{"compound": "BiTa3S6", "space_group": "R-3c", "method": "HSE06", "remark": "without spin-orbit coupling", "calculated band gap [eV]": 0.18}